Calculated properties

Crystal, Space group, System, Method, Result
4H-SiC, "P63mc, hexagonal", "substitutional Os impurity at the Si site (OsSi), 4H polytype, charge +2, spin 1, on the quasi-cubic site of Si, about C3v symmetry, nucleus: Os with 4 C at 1.94 Å, part of the defect and with the most spin", DD-PBE0 on HSE06 geometries, Voronoi spin population of the atom 1.127 electrons
monoclinic HfO2, P21/c, "Se on O's site, charge -1, spin 1/2, on the O site with 3 Hf at a mean 2.08 Å, about C1 symmetry, nucleus: Hf with 7 O at 2.05 to 2.24 Å, 3.48 Å from the atom with the most spin", DFT-HSE06, Voronoi spin population of the atom 0.013 electrons; integrated d spin density inside the atomic PAW sphere 0.012 electrons